{"formula": "monoclinic CrBr₂ (chromium dibromide)", "sg": "C2/m, monoclinic", "xc": "PBE0-1/3", "theoretical band gap [eV]": 4.94}
{"formula": "tetragonal CuTe (copper(II) telluride)", "sg": "P4/nmm, tetragonal", "xc": "rev-vdW-DF2", "theoretical band gap [eV]": 0.00}